First-principles data

Q: What does HISS give for a Si dangling bond back-bonded to three N atoms near the interface of Si3N4 on the polar faces of Al0.25Ga0.75N (5.1 Å into the amorphous Si3N4 from interface 2, the N face, (000-1), of Al0.25Ga0.75N against Si3N4) (remark: one site in one model; the same calculation in HSE06 missed its lab check)?
A: The trap energy E_T − E_V for the +1/0 transition, with respect to the Al0.25Ga0.75N valence band is 2.20 eV.

Q: What does ωB97M-V//r²SCAN+rVV10 give for the reaction (O)2Hf(NEtMe)2* + H2O → (O)2Hf(NEtMe)(OH)* + HNEtMe (co-reactant's ligand exchange; following O-H* + Hf(NEtMe)4 → O-Hf(NEtMe)3* + HNEtMe and then O-H* + O-Hf(NEtMe)3* → (O)2Hf(NEtMe)2* + HNEtMe; the grafted Hf is bonded to two O of the surface) on amorphous SiO2 with an areal OH density of 4.1 groups/nm² (1.45 nm² cell) (remark: r2SCAN+rVV10 missed its lab check on barriers; one patch of a glass that a learned potential made; the reference surface relaxed to a lower form)?
A: The E_a from the adsorbed state is 0.34 eV, the energy of the transition state above the separated reactants is -0.54 eV, the backward barrier from the adsorbed products is 0.89 eV and the max(E_j − E_i) over all states i and later states j of the reaction path, including the desorbed state is 1.23 eV.

Q: What does r²SCAN+rVV10 give for wurtzite Al0.67Sc0.33N with 25% Ga on the cation sublattice (stress-free, one quasi-random Al20Sc16Ga12N48 cell)?
A: The effective coordination number of nitrogen is 3.8 and the average bond distance of N to its bonded neighbors is 1.961 Å.

Task: estimate the RPBE result for B at the coincidence interface of Ru(0001) with β-Si3N4(0001) (one solute atom per 1.58 nm², matched at 25:3 surface cells, rotated by 30°, Si3N4 strained by 2.6% and 2.6%) (remark: not checked against measurements; an idealized interface, with no sites tried inside the Si3N4).
Answer: E_seg at the most stable segregation site, relative to an interstitial site in bulk Ru (negative if bound) -1.67 eV

Q: What does RPBE//rev-vdW-DF2 give for the dissociation of adsorbed BH2Br into adsorbed BHBr and H on Mo(321)?
A: The forward activation barrier from the adsorbed reactant is 0.48 eV and the transition-state energy relative to the gas-phase reactant is -1.53 eV.

Q: What does LAK on r²SCAN geometries give for a Ga atom (with a share of the trapped electrons; neighbours O at 1.89, 1.89 and 1.99 Å; nearest metal Zn at 2.50 Å; 1.43 Å from the defect) at an O vacancy holding one H (charge -1; as H on metal; the missing O was bonded to 2 Ga and 1 Zn; nearest metals Zn at 1.4 Å, Ga at 1.4 Å, Ga at 2.0 Å, Zn at 3.4 Å and Zn at 3.7 Å) in amorphous InGaZnO4 (cooled at 3 K/ps) (remark: such values missed their lab check; a learned potential made the glass; it may ionize in a larger cell; metals trap two of the electrons, and in HSE06 such forms are almost never as stable as charge +1)?
A: The ⁷¹Ga quadrupole coupling C_Q (eQV_zz/h) is -25.1 MHz and the electric-field-gradient (EFG) asymmetry η is 0.70.

Q: What does rev-vdW-DF2//r²SCAN+rVV10 give for the reaction Si-H* + Si2H6 → Si-SiH2(SiH3)* + H2 on Si0.5Ge0.5(100)(2×1) at 1 ML H coverage (one H on each dimer atom) (1.22 nm² cell) (remark: not checked against measurements; one random arrangement of the alloy; other bonds change too)?
A: The adsorbed-product state energy with respect to the isolated reactants is -0.39 eV, the reaction energy from the separated reactants to the separated products is -0.37 eV and the energy cost of desorbing the volatile by-product is 0.03 eV.

Task: estimate the ωB97M-V/SMD//B3LYP-D4 result for W–O bond cleavage in WO2(OH)-OWO2OH (WO3 cluster model) by acetic acid in aqueous solution (3 further explicit waters, etchant at 1 mol/L, a path on which the metal first binds the new group) (remark: this method missed its lab check; rough, as its top isn't a saddle; the metal has fewer neighbors than in many solids, so may react far more easily than its film; the metal may hold too few waters; ωB97M-V's barriers on metals are below measured ones; forms with a further bridge, which can be much lower, were left out).
Answer: gas-phase electronic contribution to ΔG‡ at 25 °C 65.5 kJ mol⁻¹, continuum solvation contribution to ΔG‡ at 25 °C -12.6 kJ mol⁻¹, ΔZPVE term in ΔG‡ (25 °C) -3.6 kJ mol⁻¹, thermal enthalpy part of the Gibbs energy barrier at 25 °C -3.0 kJ mol⁻¹ and −TΔ‡S (25 °C) 6.7 kJ mol⁻¹

Q: What does transition-state theory on ωB97M-V//r²SCAN+rVV10 give for the reaction O-H* + Hf(NMe2)4 → O-Hf(NMe2)3* + HNMe2 (Hf(NMe2)4 = tetrakis(dimethylamido)hafnium) at a full inhibitor layer of hexamethyldisilazane (bound by SiMe3(NHSiMe3) + H* → SiC3H9* + SiC3H11N; 2.5 per nm²) on a-HfO2 slab with 6.7 surface OH per nm² (1.19 nm² cell, gas at 10 Pa) (remark: not checked against measurements; a surface atom is drawn up, over an unknown barrier; one patch of a glass that a learned potential made; the top may be a constrained point on the way into the layer; with estimated vibrations)?
A: The log10 of the site-normalized net reaction rate in s⁻¹ at 150 °C, with competing channels neglected is -13.3, the log10 of the site-normalized net reaction rate in s⁻¹ at 250 °C, with competing channels neglected is -11.8 and the log10 of the site-normalized net reaction rate in s⁻¹ at 350 °C, with competing channels neglected is -10.8.

Task: estimate the DFT (LDA) result for polar orthorhombic (Pca2_1) HfO2, Zr on 50% of cation sites, dopants filling adjacent cation planes in turn, planes normal to the polar phase's c axis (stress-free, Hf16Zr16O64 cell, uniform polarization reversal with the polar and spacer layers swapping roles) (remark: not checked against measurements; another path to the same state is lower).
Answer: ferroelectric switching barrier 143.6 meV per formula unit

Task: estimate the transition-state theory on r²SCAN+rVV10 result for MoOCl4 adsorbed on a full inhibitor layer of acetylacetone (enol) (bound by Hacac → C5H7O2* + ½ H2; 2.7 per nm²) on clean (110) surface of tungsten (1.48 nm² cell, gas at 10 Pa) (remark: not checked against measurements; each molecule is taken to wait as the bound ion; the adsorbed precursor is ionized, so this holds only at about one per cell; with estimated vibrations).
Answer: log10 of the equilibrium fractional coverage by the intact molecule at 400 °C, ignoring reactions -0.3

Q: What does r²SCAN + Landauer transport give for Si substitutionals on Ti sites at the (131) TB in C54 TiSi2 (2.74 solute atoms per nm², with a the shortest axis and c the longest) (remark: this method missed its lab check on pure metals' clean boundaries; may not be converged)?
A: The increase in resistance-area product over the clean boundary is -0.13 fΩ m², the specific resistance (resistance × area) is 1.81 fΩ m², the average probability of electron reflection is 53.1 % and the Landauer conductance per unit area is 0.2926 ×10¹⁵ S/m².